First-principles data

| Crystal | Method | Remark | C-H distance in the transition state (breaking bond) [Å] | Magnitude of the transition state's imaginary frequency (rigid slab) [cm-1] | Net Bader charge on the adsorbate in the transition state [e] | Zero-point correction to the forward barrier [eV] |
|---|---|---|---|---|---|---|
| cyclo[CH2CH2CH2CH2CH2CH2](ads) → cyclo[CH2CH2CH2CH2CH2CH](ads) + H(ads) over Si-terminated Mo3Si (110) | rev-vdW-DF2 | the barrier may be too low, as DFT didn't follow the whole path | 2.29 | 266 | -0.82 | -0.15 |
| elementary step (CH3)3CN* + * → CH3C(CH2)(CH3)N* + H* on W(110) | rev-vdW-DF2 | - | 1.56 | 1008 | -1.23 | -0.17 |
| decomposition step of surface-bound cyclic C(CHCH2)CHCHCHCHCH to cyclic C(CHCH)CHCHCHCHCH plus adsorbed H on Ru(0001) | rev-vdW-DF2 | - | 1.56 | 847 | -0.73 | -0.14 |
| elementary step CH3CH2CH2* + * → CH3CHCH2* + H* on Rh(211) | rev-vdW-DF2 | - | 1.38 | 468 | -0.06 | -0.10 |